r²SCAN with HSE06 band edges predicts that the AlGaN₂ (0001)–CoAl interface (remark: this method failed its lab check) has a Schottky barrier Φ_n of 1.59 eV and a Schottky barrier Φ_p of 2.59 eV. r²SCAN+rVV10 with HSE06 band edges predicts that Au (001) bonded to Li₂O (111) (antifluorite type) has a Schottky barrier Φ_n of 5.12 eV. r²SCAN with HSE06 band edges gives the AlAs (001)–NbPd₃ interface (remark: this method failed its lab check) a Schottky barrier Φ_n of 0.94 eV and a Schottky barrier Φ_p of 1.06 eV. r²SCAN with HSE06 band edges predicts that the 4H-SiC (0001)–ZrGa interface (remark: this method failed its lab check) has a Schottky barrier Φ_n of 0.95 eV and a Schottky barrier Φ_p of 2.19 eV. r²SCAN+rVV10 with HSE06 band edges gives cubic ZrN (100) on a ferroelectric orthorhombic HfO₂ (100) substrate (remark: this method failed a lab check: a barrier's change between two metals on one substrate) a Schottky barrier Φ_n of 1.19 eV and a Schottky barrier Φ_p of 4.86 eV. r²SCAN+rVV10 with HSE06 band edges predicts that cubic NiAl (110) on a half-Heusler HoNiSb (110) substrate (remark: this method failed a lab check: a barrier's change between two metals on one substrate; 4f levels left out) has a Schottky barrier Φ_n of 0.10 eV and a Schottky barrier Φ_p of 0.31 eV. r²SCAN+rVV10 with HSE06 band edges gives P-6m2 WN(0001) on R-3 YI3(0001) (remark: this method failed a lab check: a barrier's change between two metals on one substrate) a Schottky barrier Φ_n of 3.07 eV and a Schottky barrier Φ_p of 0.31 eV. r²SCAN with HSE06 band edges predicts that the H-terminated diamond (100)–CoSn₂ interface (remark: this method failed its lab check) has a Schottky barrier Φ_n of 4.94 eV and a Schottky barrier Φ_p of 0.35 eV. r²SCAN+rVV10 with HSE06 band edges predicts that K (110) bonded to Si-terminated La₂SiO₅ (010) (X1 oxyorthosilicate type) has a Schottky barrier Φ_n of 0.89 eV. r²SCAN with HSE06 band edges gives YSe on O-terminated diamond(111) (remark: this method failed its lab check) a Schottky barrier Φ_n of 4.26 eV and a Schottky barrier Φ_p of 1.03 eV. r²SCAN with HSE06 band edges gives the Ga₂AsP (110)–Au interface (remark: this method failed a lab check: a barrier's change between two contacts on one III–V crystal; this method failed a lab check: a barrier's change between two nitrides or other such compounds on Si or Ge) a Schottky barrier Φ_n of 1.30 eV and a Schottky barrier Φ_p of 0.51 eV. r²SCAN with HSE06 band edges predicts that the BeTe (001)–Pd₂B interface (remark: this method failed its lab check) has a Schottky barrier Φ_n of 1.68 eV and a Schottky barrier Φ_p of 0.73 eV. r²SCAN with HSE06 band edges gives the O-terminated diamond (100)–Ta₂Se interface (remark: this method failed its lab check) a Schottky barrier Φ_n of 2.91 eV and a Schottky barrier Φ_p of 2.39 eV. r²SCAN+rVV10 with HSE06 band edges predicts that cubic TaN (100) on a rhombohedral RbSmSe₂ (10-14) substrate (remark: this method failed a lab check: a barrier's change between two metals on one substrate; 4f levels left out) has a Schottky barrier Φ_n of 0.37 eV and a Schottky barrier Φ_p of 2.14 eV. r²SCAN with HSE06 band edges predicts that the c-BN (110)–Ti₃SiC₂ interface (remark: this method failed its lab check) has a Schottky barrier Φ_n of 3.35 eV and a Schottky barrier Φ_p of 2.43 eV. r²SCAN+rVV10 with HSE06 band edges gives cubic Sc₃InN (111) on a rhombohedral MoS₂ (0001) substrate (remark: this method failed a lab check: a barrier's change between two metals on one substrate) a Schottky barrier Φ_n of 0.56 eV and a Schottky barrier Φ_p of 0.85 eV. r²SCAN with HSE06 band edges gives the c-BN (110)–TiGa₃ interface (remark: this method failed its lab check) a Schottky barrier Φ_n of 2.87 eV and a Schottky barrier Φ_p of 2.91 eV. r²SCAN with HSE06 band edges gives TaPt3 on AlN(0001) (remark: this method failed its lab check) a Schottky barrier Φ_n of 3.13 eV and a Schottky barrier Φ_p of 2.48 eV. r²SCAN+rVV10 with HSE06 band edges predicts that the Rh (111)–Sb₂Te₃ monolayer interface (remark: this method failed a lab check: a barrier's change between two contacts, against spectra) has a Schottky barrier Φ_n of -0.144 eV and a Schottky barrier Φ_p of 0.878 eV. r²SCAN+rVV10 with HSE06 band edges gives Cu (111) bonded to MoO₃ (100) (molybdite type) a Schottky barrier Φ_n of 0.41 eV. r²SCAN with HSE06 band edges gives MgY on 4H-SiC(000-1) (remark: this method failed its lab check) a Schottky barrier Φ_n of 1.79 eV and a Schottky barrier Φ_p of 1.35 eV. r²SCAN with HSE06 band edges predicts that the Si (100)–Sc₅Si₃ interface, with interfacial La (remark: this method failed its lab check) has a Schottky barrier Φ_n of 0.17 eV and a Schottky barrier Φ_p of 0.94 eV. r²SCAN with HSE06 band edges predicts that the ZnS (110)–NiP interface (remark: this method failed its lab check) has a Schottky barrier Φ_n of 1.67 eV and a Schottky barrier Φ_p of 1.69 eV. r²SCAN with HSE06 band edges predicts that Tm on InP(110) (remark: this method failed a lab check: a barrier's change between two contacts on one III–V crystal; this method failed a lab check: a barrier's change between two nitrides or other such compounds on Si or Ge; 4f levels left out) has a Schottky barrier Φ_n of -0.17 eV and a Schottky barrier Φ_p of 1.50 eV. r²SCAN with HSE06 band edges gives the GaSb (100)–Ru interface (remark: this method failed a lab check: a barrier's change between two contacts on one III–V crystal; this method failed a lab check: a barrier's change between two nitrides or other such compounds on Si or Ge) a Schottky barrier Φ_n of 0.41 eV and a Schottky barrier Φ_p of 0.12 eV. r²SCAN with hybrid band edges predicts that amorphous Hf0.6Sm0.4O1.8 on GaN (remark: a learned potential made the glass; this method failed a lab check: barrier for electrons; 4f levels left out) has a conduction-band offset ΔE_c (Hf₀.₆Sm₀.₄O₁.₈ relative to GaN) of 1.666 eV. r²SCAN+rVV10 with HSE06 band edges gives orthorhombic NiSi (001) on a hexagonal CaIn₂P₂ (0001) substrate (remark: this method failed a lab check: a barrier's change between two metals on one substrate) a Schottky barrier Φ_n of 1.14 eV and a Schottky barrier Φ_p of 0.00 eV. r²SCAN+rVV10 with HSE06 band edges predicts that Ir(111) on Sr-ended SrHfO3(101) (orthorhombic perovskite structure) has a Schottky barrier Φ_n of 3.34 eV. r²SCAN with HSE06 band edges predicts that the 6H-SiC (000-1)–CuS interface (remark: this method failed its lab check) has a Schottky barrier Φ_n of 2.08 eV and a Schottky barrier Φ_p of 0.82 eV. r²SCAN with HSE06 band edges predicts that HfC on H-terminated diamond(001) (remark: this method failed its lab check) has a Schottky barrier Φ_n of 4.85 eV and a Schottky barrier Φ_p of 0.44 eV. r²SCAN with HSE06 band edges predicts that the In₂AsP (001)–Zr interface (remark: this method failed a lab check: a barrier's change between two contacts on one III–V crystal; this method failed a lab check: a barrier's change between two nitrides or other such compounds on Si or Ge) has a Schottky barrier Φ_n of -0.17 eV and a Schottky barrier Φ_p of 0.92 eV. r²SCAN+rVV10 with HSE06 band edges predicts that CoAl(110) on LiF(110) (rock salt structure) has a Schottky barrier Φ_n of 5.81 eV.